{"compound": "metathesis reaction SiHF3 + SiH4 → SiH2F2 + SiH3F in the gas phase", "method": "PW6B95-D3(BJ)//ωB97X-D3(BJ)", "remark": "not checked against measurements", "enthalpy of reaction at 298 K [kJ mol⁻¹]": 35.2}
{"compound": "gas-phase protolysis Cu(hfac)(cod) + HCl → Cu(cod)Cl + Hhfac", "system": "Hhfac: hexafluoroacetylacetone (enol), cod: 1,5-cyclooctadiene, hfac: hexafluoroacetylacetonate", "method": "ωB97M-V//ωB97X-D3(BJ)", "remark": "this method missed its lab check on transition metals' reaction enthalpies", "enthalpy of reaction at 298 K [kJ mol⁻¹]": 21.2, "Gibbs free energy change for the reaction at 100 °C and 1 bar [kJ mol⁻¹]": 1.2, "Gibbs free energy change for the reaction at 200 °C and 1 bar [kJ mol⁻¹]": -4.4, "Gibbs free energy change for the reaction at 300 °C and 1 bar [kJ mol⁻¹]": -9.9, "Gibbs free energy change for the reaction at 400 °C and 1 bar [kJ mol⁻¹]": -15.3}
{"compound": "gas-phase addition MoO2(acac)2 + SiH2Cl2 → MoO(SiH2ClO)(acac)2Cl", "system": "acac: acetylacetonate", "method": "PW6B95-D3(BJ)//ωB97X-D3(BJ) (ωB97X-V for some structures)", "remark": "not checked against measurements", "enthalpy of reaction at 298 K [kJ mol⁻¹]": -11.3}
{"compound": "gas-phase ligand exchange Ni(Me-amd)2 + BH3 → NiH(Me-amd) + BH2N(C(CH3)(NCH3))(CH3)", "system": "Me-amd: N,N'-dimethylacetamidinate", "method": "PBE0-D3(BJ)//ωB97X-D3(BJ)", "remark": "not checked against measurements", "enthalpy of reaction at 298 K [kJ mol⁻¹]": -20.6}
{"compound": "InCl3 + (CH3)2NNH2 → In(CH3N(CH3)NH)Cl2 + HCl (protonolysis, gas phase)", "method": "CCSD(T)//ωB97X-D3(BJ)", "enthalpy of reaction at 298 K [kJ mol⁻¹]": 72.6}
{"compound": "MoCl5 + CH3C(O)OH → Mo(CH3C(O)O)Cl4 + HCl (protonolysis, gas phase)", "method": "ωB97M-V//ωB97X-D3(BJ) (ωB97X-V for some structures)", "remark": "this method missed its lab check on transition metals' reaction enthalpies", "enthalpy of reaction at 298 K [kJ mol⁻¹]": -31.8, "Gibbs free energy change for the reaction at 100 °C and 1 bar [kJ mol⁻¹]": -17.0, "Gibbs free energy change for the reaction at 200 °C and 1 bar [kJ mol⁻¹]": -13.0, "Gibbs free energy change for the reaction at 300 °C and 1 bar [kJ mol⁻¹]": -9.1, "Gibbs free energy change for the reaction at 400 °C and 1 bar [kJ mol⁻¹]": -5.3}
{"compound": "CpTa(CO)4 + HCl gas-phase protolysis to TaCl(CO)4 + CpH", "method": "PW6B95-D3(BJ)//ωB97X-D3(BJ)", "remark": "the same calculation in ωB97M-V missed its lab check on transition metals' reaction enthalpies", "enthalpy of reaction at 298 K [kJ mol⁻¹]": 98.1}
{"compound": "metathesis reaction ScBr3 + TiCl4 → ScBr2Cl + TiBrCl3 in the gas phase", "method": "CCSD(T)//ωB97X-D3(BJ)", "remark": "not checked against measurements", "enthalpy of reaction at 298 K [kJ mol⁻¹]": -0.7}